r²SCAN run on kesterite Ag2ZnSnTe4 finished: lattice thermal conductivity in its best direction at 300 K by the Boltzmann equation in r2SCAN = 1.72 W/(m K)
r2SCAN+rVV10 run on rhombohedral Te4O9 (space group #148) finished: lattice thermal conductivity in its best direction at 300 K by the Boltzmann equation in r2SCAN = 3.67 W/(m K)